Simulation summary

formula, case, theory, mean BEC of Zn perpendicular to c [e], average Born effective charge of Zn along the c axis [e], mean BEC of Mg perpendicular to c [e], average Born effective charge of Mg along the c axis [e], mean BEC of O perpendicular to c [e], average Born effective charge of O along the c axis [e]
w-ZnO:Mg with Mg at 50% of cation sites, "(0001) film, -2% biaxial strain, one Zn24Mg24O48 SQS", r2SCAN+rVV10, 1.95, 2.04, 1.87, 1.93, -1.91, -1.98